Simulation summary

We ran DFT-r2SCAN on orthorhombic ordered Mg0.5Cd2.5Ga [Amm2] (remark: doubtful: the cell and its end members may not have kept one structure) and found that its alloy formation enthalpy from the Cmcm parent compounds Mg3Ga and Cd3Ga is -11.28 meV/atom.

We ran DFT-HSE06 on a tetragonal Ta6Mo(001) slab [I4/mmm] (11.5 Å film) (remark: doubtful: it includes the strain energy of another functional's geometry) and found that its surface energy γ is 2.74 J/m^2.

We ran DFT-PBEsol on triclinic BaCuO4 [P-1] and found that its ΔE_f is -1.22 eV per atom.

We ran DFT-r2SCAN on Ir substituting for Mn in MnCo2Ge [Fm-3m] (25% Ir) and found that its density of electronic states g(E) within roughly 0.4 eV on either side of the Fermi level is 0.391 states/eV per atom, its spin polarization near E_F is 19.92 %, its total spin magnetic moment of the cell is 20.37 μ_B and its largest local magnetic moment (spin contribution) is 3.426 μ_B.

When SnHg3S4 [I-42m] is calculated with DFT-PBEsol, the harmonic mean of the directional hole effective masses is 0.874 m₀.

We ran DFT-PBEsol on an orthorhombic MgCdZnS3(100) slab [Imm2] (7.9 Å film) and found that its surface energy γ is 0.51 J/m^2.

We ran DFT-PBEsol on a tetragonal Nb3Ni2(110) slab [I4/mmm] (6.8 Å film) and found that its surface energy γ is 2.31 J/m^2.

When trigonal BaCaIrZn6 [P3m1] is calculated with DFT-r2SCAN, the volumetric mass density is 7.084 g/cm^3, the average nearest-neighbor distance ⟨d_NN⟩ is 2.709 Å, the cell length a is 5.991 Å, the c-axis lattice parameter is 5.746 Å, the mean separation ⟨d⟩ between calcium and its 18 closest neighbors is 3.395 Å and the mean separation ⟨d⟩ between barium and its 18 closest neighbors is 3.436 Å.

When a neutral O interstitial defect (O_i) in cubic Mo3Zn [Pm-3n] (32-atom cell) is calculated with DFT-HSE06, the density of electronic states g(E) within roughly 0.4 eV on either side of the Fermi level is 0.464 states/eV per atom.

We ran DFT-r2SCAN on F substituting for O (site 4 of 4) in Ba2Nb5O9 [P4/mmm] (1 in 18) and found that its density of electronic states g(E) within roughly 0.4 eV on either side of the Fermi level is 0.232 states/eV per atom.

When a (100) film of NiSiSe (about 8 Å thick) is calculated with HISS+SOC, the conduction band minimum below the vacuum level is 4.71 eV.

We ran DFT-r2SCAN on monoclinic BaCdCu4O6 [C2/m] and found that its volumetric mass density is 6.215 g/cm^3, its average nearest-neighbor distance ⟨d_NN⟩ is 2.003 Å, its cell length a is 7.886 Å, its lattice parameter b is 7.132 Å, its c-axis lattice parameter is 6.026 Å and its conventional unit-cell parameter β is 109.0 degrees.

We ran OFR2 on tetragonal CaTi2Ir3 [P4/mmm] and found that its density of electronic states g(E) within roughly 0.2 eV on either side of the Fermi level is 0.523 states/eV per atom.

We ran DFT-PBEsol on the (110) surface of Nb4Mo [I4/m] (5.1 Å film) and found that its surface energy γ is 2.77 J/m^2.

We ran DFT-HSE06 on Te on the Se site (TeSe) in rhombohedral Y2PdSe [R-3m] (1 in 7) and found that its density of electronic states g(E) within roughly 0.4 eV on either side of the Fermi level is 0.484 states/eV per atom.

We ran DFT-r2SCAN on an orthorhombic CaAgGe2(001) slab [Pnma] (11.1 Å film) and found that its average nearest-neighbor distance ⟨d_NN⟩ is 2.700 Å, its slab thickness between the outermost nuclei is 8.886 Å and its separation of the closest pair of atoms is 2.548 Å.

When Mg2TiAu3 [P4/mmm] is calculated with DFT-HSE06, the magnetization M is 0.20 Bohr magnetons per atom.

When ZrSn2Se6 [P-3m1] is calculated with r2SCAN+D3(BJ), the cell length a is 3.814 Å and the c-axis lattice parameter is 18.65 Å.

We ran DFT-r2SCAN on monoclinic Cd2HgZn2Te5 [Cm] and found that its cell length a is 7.808 Å, its lattice parameter b is 4.509 Å and its c-axis lattice parameter is 18.68 Å.

When tetragonal Pd20AgAu3 [I4/mmm] is calculated with EAM (force field), the aggregate shear-wave velocity V_S is 1.852 km/s and the Debye temperature from elastic constants is 252.3 K.

We ran r2SCAN+D3(BJ)-ATM on Ga substituting for Zn in LaPt2Zn2 [I4/mmm] (10% Ga) and found that its density of electronic states g(E) within roughly 0.4 eV on either side of the Fermi level is 0.438 states/eV per atom.

When a sheet of GeRhTe3 is calculated with HSEsol, the computed widest DOS gap near the Fermi level E_F is 1.095 eV and the computed occupied-unoccupied gap is 1.095 eV.

We ran DFT-HSE06 on the (010) surface of Cd4S3Se [Pmn21] (14.4 Å film) and found that its ionisation energy is 6.39 eV.

When a neutral Ga-on-Al antisite in chalcopyrite GaAlAs2 [I-42d] (40-atom cell, from the pure elements) is calculated with DFT-HSE06, the formation energy is 0.32 eV.